{"formula": "P6/mmm ScB2(10-11) on Fm-3m CaS(100)", "xc": "r2SCAN+rVV10 with HSE06 band edges", "remark": "this method failed a lab check: a barrier's change between two metals on one substrate", "electron barrier [eV]": 0.269, "hole barrier [eV]": 3.13}
{"formula": "Ti3In intermetallic", "sg": "Pm-3m, No. 221", "xc": "r²SCAN", "largest atomic moment [μB]": 1.25, "magnetisation [T]": 0.72, "size of the spin polarisation at Fermi level [%]": 27, "lead of parallel spins over the best other order [meV per magnetic atom]": 22}
{"formula": "P-3m1 NiTe2(0001) on P63mc CdBr2(0001) [4H polytype]", "xc": "r2SCAN+rVV10", "shortest distance across [Å]": 3.94, "interface dipole [eV]": 0.172}
{"formula": "Li7CuTe2O10", "sg": "P-1", "xc": "r²SCAN", "electronic permittivity by r2SCAN": 3.80}
{"formula": "P-43m Cu3VSe4(110) on Pnma LaFeO3(100)", "xc": "r2SCAN+rVV10", "work of separation [J/m²]": 0.890, "shortest distance across [Å]": 1.91, "interface dipole [eV]": -0.206}
{"formula": "TiO2(100) (P42/mnm) on a tetragonal GeO2(100) substrate", "xc": "r2SCAN+rVV10 with HSE06 band edges", "valence offset (film less substrate) [eV]": 0.219, "conduction offset (film less substrate) [eV]": -0.156}
{"formula": "Pm-3m BaSnO3(110) on Cc BiScO3(010)", "xc": "r2SCAN+rVV10 with HSE06 band edges", "valence offset (film less substrate) [eV]": -0.545, "conduction offset (film less substrate) [eV]": -1.55}
{"formula": "cubic MgAl2O4(100) on a cubic SiGe(110) substrate, lattice match 2", "xc": "r2SCAN+rVV10 with HSE06 band edges", "valence offset (film less substrate) [eV]": -4.73, "conduction offset (film less substrate) [eV]": 1.54}
{"formula": "ThTa3Ni2", "sg": "P6/mmm", "xc": "r²SCAN", "shear modulus [GPa]": 40, "Young's modulus [GPa]": 111}
{"formula": "hexagonal ZnS(10-10) [4H polytype] on top of tetragonal Bi2O2Se(101)", "xc": "r2SCAN+rVV10", "work of separation [J/m²]": 0.622, "shortest distance across [Å]": 2.42, "interface dipole [eV]": 0.986}
{"formula": "Fm-3m Al(100) on Cmc21 BaZnF4(010)", "xc": "r2SCAN+rVV10", "shortest distance across [Å]": 2.02, "interface dipole [eV]": 1.62}
{"formula": "hexagonal Ti(10-10) on top of rhombohedral CuAlO2(01-12)", "xc": "r2SCAN+rVV10", "shortest distance across [Å]": 1.93, "interface dipole [eV]": 0.380}
{"formula": "cubic NaF(100) on a monoclinic HfZrO4(001) [ferroelectric hafnia (100)] substrate", "xc": "r2SCAN+rVV10 with HSE06 band edges", "valence offset (film less substrate) [eV]": -2.44, "conduction offset (film less substrate) [eV]": 0.678}
{"formula": "CuInTiTe3", "sg": "P21/m", "case": "(100) surface", "xc": "r²SCAN", "remark": "perhaps lowered by a distortion", "surface energy [J/m²]": 0.2}
{"formula": "rhombohedral Al2O3(01-12) on a ferroelectric orthorhombic HfO2(110) substrate", "xc": "r2SCAN+rVV10 with HSE06 band edges", "valence offset (film less substrate) [eV]": -0.386, "conduction offset (film less substrate) [eV]": 1.77}
{"formula": "wurtz-stannite AgCd2GaS4(100) on top of trirutile MgSb2O6(001)", "xc": "r2SCAN+rVV10", "work of separation [J/m²]": 1.50, "shortest distance across [Å]": 2.16, "interface dipole [eV]": -0.672}
{"formula": "monoclinic ZrTe3(001) contact on trigonal MgBr2(0001)", "xc": "r2SCAN+rVV10 with HSE06 band edges", "remark": "this method failed a lab check: a barrier's change between two metals on one substrate", "electron barrier [eV]": 2.58, "hole barrier [eV]": 2.88}
{"formula": "I4/mmm Ba2ZrS4(001) on P21/m ZrS3(001)", "xc": "r2SCAN+rVV10", "work of separation [J/m²]": 0.325, "shortest distance across [Å]": 3.44, "interface dipole [eV]": -0.285}
{"formula": "orthorhombic PtF4(100) on a tetragonal SnF4(001) substrate", "xc": "r2SCAN+rVV10 with HSE06 band edges", "valence offset (film less substrate) [eV]": 2.34, "conduction offset (film less substrate) [eV]": 0.104}
{"formula": "Fm-3m NaCl(100) on R-3m CdCN2(01-12)", "xc": "r2SCAN+rVV10 with HSE06 band edges", "valence offset (film less substrate) [eV]": -1.88, "conduction offset (film less substrate) [eV]": 1.21}
{"formula": "P-3m1 MgI2(0001) on P-31m PbSb2O6(10-11)", "xc": "r2SCAN+rVV10", "work of separation [J/m²]": 0.249, "shortest distance across [Å]": 3.32, "interface dipole [eV]": -0.389}
{"formula": "ZrSeS/WS2 van der Waals heterostructure", "xc": "r2SCAN+rVV10", "binding energy [meV/Å²]": 15.6, "spacing [Å]": 3.36, "interface dipole [eV]": 0.0690}
{"formula": "Pmn21 Ag3AsS4(010) on Cmc21 Rb2Se3(110)", "xc": "r2SCAN+rVV10", "work of separation [J/m²]": 0.403, "shortest distance across [Å]": 2.76, "interface dipole [eV]": 1.24}
{"formula": "trigonal TiSe2(0001) contact on cubic ZnSe(100)", "xc": "r2SCAN+rVV10 with HSE06 band edges", "remark": "this method failed a lab check: a barrier's change between two metals on one substrate", "electron barrier [eV]": 2.17, "hole barrier [eV]": 0.171}